Simulation summary

Calculations on a (110) slab of Fe5CoPt4 intermetallic [Pmmm] (6.5 Å thick layer) with DFT-PBEsol yield an average nearest-neighbor distance of 2.544 Å, a vertical distance between the film's topmost and bottommost nuclei of 4.317 Å and a minimum distance between any two atoms of 2.427 Å.
With DFT-HSE06, we obtain for a neutral P vacancy (site 3 of 7) in gallium aluminum phosphide (Ga5Al2P7) [R3m] (42-atom supercell, referenced to the pure elements) (remark: doubtful: it includes the strain energy of another functional's geometry) a formation energy E_f of 4.00 eV.